Calculated properties

Q: What does ωB97M-V//ωB97X-D3(BJ) give for the gas-phase dissociation of the loosely bound InBr3(C2H4)⁻ complex into InBr2(C2H4)⁻ and Br (remark: not checked against measurements)?
A: The dissociation energy at 0 K is 2.20 eV.

Q: What does ωB97M-V//ωB97X-D3(BJ) give for the reaction Fe(CO)4(N2)⁺(g) → Fe(CO)3(N2)(g) + CO⁺(g) (remark: not checked against measurements; the double hybrid and the other functionals disagree; far from the other functionals)?
A: The dissociation energy at 0 K is 8.36 eV.

Q: What does ωB97M-V//ωB97X-D3(BJ) give for the gas-phase dissociation Co(acac)(C4H6)⁺ → Co(acac)⁺ + 1,3-C4H6 (acac: acetylacetonato, ligand: butadiene) (remark: not checked against measurements; a ground state's spin is unsure)?
A: The dissociation energy at 0 K is 2.00 eV.

Q: What does ωB97M-V//ωB97X-D3(BJ) give for the gas-phase dissociation SeCl(OSiMe3)⁺ → Se(OSiMe3)⁺ + Cl (remark: not checked against measurements)?
A: The dissociation energy at 0 K is 2.51 eV.